DFT results

interstitial H near the interface of Si3N4 on the polar faces of Al0.25Ga0.75N, 5.0 Å into the amorphous Si3N4 from interface 1, the metal face, (0001), of Al0.25Ga0.75N against Si3N4, bonded to 1 N at charge +1, bonded to 1 Si at charge -1 / TASK (remark: one site in one model; a metastable level in HSE06; the same calculation in HSE06 missed its lab check) / (0/-1) charge transition level above the VBM of Al0.25Ga0.75N 1.02 eV